DFT results

When the Fe6Pt5Ni(001) surface (Immm) (5.6 Å thick film) is calculated with PBEsol+DMFT, the largest lasting moment of a d shell in the paramagnet is 2.890 μB and the largest instantaneous moment of a d shell is 3.011 μB.

When an Al atom occupying a Ge lattice site in Ti2Ge (I4/mcm) (1 out of 8) is calculated with PBEsol+DMFT, the largest lasting moment of a d shell in the paramagnet is 0.063 μB and the largest instantaneous moment of a d shell is 1.653 μB.

We ran PBEsol+DMFT on a (001) thin film of DyTiGe (≈8-Å-thick layer) and found that its largest lasting moment of a d shell in the paramagnet is 0.387 μB, its largest instantaneous moment of a d shell is 1.658 μB and its mass enhancement of the quasiparticles is 1.372.

We ran PBEsol+DMFT on a Te atom occupying a Se lattice site in FeRhSe2 (P-4m2) (25% Te-doped) and found that its largest lasting moment of a d shell in the paramagnet is 0.791 μB and its largest instantaneous moment of a d shell is 2.102 μB.

When a Nb atom occupying a Sn lattice site in stannite-type Ag2ZnSnS4 (1 out of 4) is calculated with PBEsol+DMFT, the largest lasting moment of a d shell in the paramagnet is 0.835 μB and the largest instantaneous moment of a d shell is 1.724 μB.

We ran PBEsol+DMFT on the Mn5Fe2(001) surface (C2/c) (9.4 Å thick film) and found that its largest lasting moment of a d shell in the paramagnet is 3.144 μB and its largest instantaneous moment of a d shell is 3.420 μB.

We ran PBEsol+DMFT on tistarite (Ti2O3) and found that its largest lasting moment of a d shell in the paramagnet is 0.176 μB, its largest instantaneous moment of a d shell is 1.338 μB and its mass enhancement of the quasiparticles is 1.381.

When a neutral Fe-on-Ir antisite in NbFeIr2 (P4/mmm) (32-atom cell) is calculated with PBEsol+DMFT, the largest lasting moment of a d shell in the paramagnet is 1.396 μB and the largest instantaneous moment of a d shell is 2.196 μB.

When SrCuTeO6 (P312) is calculated with PBEsol+DMFT, the largest lasting moment of a d shell in the paramagnet is 0.281 μB and the largest instantaneous moment of a d shell is 0.988 μB.

When a (11-20) film of Fe6Co (about 10 Å thick ({321} on the underlying cubic axes)) is calculated with PBEsol+DMFT, the largest lasting moment of a d shell in the paramagnet is 2.528 μB and the largest instantaneous moment of a d shell is 2.753 μB.

We ran PBEsol+DMFT on a Fe atom occupying a Se lattice site in 2H β-GaSe (1 out of 16) and found that its largest lasting moment of a d shell in the paramagnet is 3.850 μB and its largest instantaneous moment of a d shell is 3.926 μB.

When the TaFeGe(10-10) surface (P-62m) (16.1 Å thick film) is calculated with PBEsol+DMFT, the largest lasting moment of a d shell in the paramagnet is 2.028 μB and the largest instantaneous moment of a d shell is 2.412 μB.

When PdNiSb (F-43m) is calculated with PBEsol+DMFT, the largest lasting moment of a d shell in the paramagnet is 0.082 μB and the largest instantaneous moment of a d shell is 0.967 μB.

We ran PBEsol+DMFT on a neutral La-site vacancy in LaNiGeN (P4/nmm) (cell size N_atoms = 32) and found that its largest lasting moment of a d shell in the paramagnet is 0.091 μB and its largest instantaneous moment of a d shell is 0.998 μB.

When Mn2Ag2AsS6 (C2/m) is calculated with PBEsol+DMFT (remark: not the ground state), the largest lasting moment of a d shell in the paramagnet is 2.027 μB and the largest instantaneous moment of a d shell is 2.522 μB.

When a Se atom occupying a C lattice site in rock-salt NbC (1 out of 16) is calculated with PBEsol+DMFT, the largest lasting moment of a d shell in the paramagnet is 0.049 μB and the largest instantaneous moment of a d shell is 1.663 μB.

We ran PBEsol+DMFT on a neutral Co-site vacancy in CoCrP2 (Pmc21) (cell size N_atoms = 32) and found that its largest lasting moment of a d shell in the paramagnet is 0.676 μB and its largest instantaneous moment of a d shell is 2.023 μB.

We ran PBEsol+DMFT on Sn substituting for Tl in PdAgTl2Cl6 (Fm-3m) (1 in 8) and found that its largest lasting moment of a d shell in the paramagnet is 0.369 μB and its largest instantaneous moment of a d shell is 1.069 μB.

We ran PBEsol+DMFT on CrW5Os2S8 (P1) and found that its largest lasting moment of a d shell in the paramagnet is 0.209 μB, its largest instantaneous moment of a d shell is 1.879 μB and its mass enhancement of the quasiparticles is 1.044.

We ran PBEsol+DMFT on the MoAl(100) surface (P4/nmm) (4.8 Å thick film) and found that its largest lasting moment of a d shell in the paramagnet is 0.279 μB, its largest instantaneous moment of a d shell is 1.866 μB and its mass enhancement of the quasiparticles is 1.163.

We ran PBEsol+DMFT on the (010) surface of cotunnite-type MnF2 (Pnma) (10.5 Å film) (remark: not the ground state) and found that its largest lasting moment of a d shell in the paramagnet is 4.924 μB and its largest instantaneous moment of a d shell is 4.932 μB.

When AgMnTiS4 (Imma) is calculated with PBEsol+DMFT, the largest lasting moment of a d shell in the paramagnet is 3.397 μB and the largest instantaneous moment of a d shell is 3.602 μB.

When V substituting for Mn in Hf2MnFeIr2Al2 (P-4m2) (1 in 4) is calculated with PBEsol+DMFT, the largest lasting moment of a d shell in the paramagnet is 2.606 μB and the largest instantaneous moment of a d shell is 2.935 μB.

When TiWSi (Pnma) is calculated with PBEsol+DMFT, the largest lasting moment of a d shell in the paramagnet is 0.106 μB and the largest instantaneous moment of a d shell is 1.599 μB.